Sc2SbTe (space group R-3m) | DFT (PBEsol) | elastic stiffness constant C13: 53.22 GPa | elastic stiffness constant C33: 100.2 GPa | elastic stiffness constant C44: 57.44 GPa | polycrystalline Poisson's ratio ν (Hill average): 0.266 | polycrystalline longitudinal sound velocity: 4.592 km s⁻¹ | shear sound speed (polycrystalline): 2.592 km s⁻¹
Zn4SSePo2 (space group I-42m), +3% [110] uniaxial strain | DFT (PBEsol) | ΔE vs. the undeformed cell: 4.303 meV atom⁻¹ | applied uniaxial stress (σ > 0 for tension): 1.857 GPa
Ti3Rh6Fe2Co (space group C2/m) | DFT (r2SCAN) (remark: doubtful) | E_form: -0.57 eV per atom
TaMo3SSe7 (space group Pm) | r2SCAN-L (remark: doubtful: it includes the strain energy of another functional's geometry) | E_form: -0.77 eV per atom